First-principles data

Formula	Space group	Theory	Result
In3Te4	R-3m	r2SCAN+rVV10	spin polarisation of the current, negative for the minority spin 0.00 %; root-mean-square Fermi velocity 8.26 10⁵ m/s; lowest plasma frequency of any direction 1.62 eV; resistivity times mean free path 40.4 10⁻¹⁶ Ω m²; resistivity times mean free path, along the best axis 30.1 10⁻¹⁶ Ω m²; resistivity times mean free path, along the worst axis 130.6 10⁻¹⁶ Ω m²
Co7Mn	I4/mmm	Meep, on r2SCAN	wire-grid extinction ratio at 193 nm 14.1 dB; wire-grid transmittance at 193 nm 26 %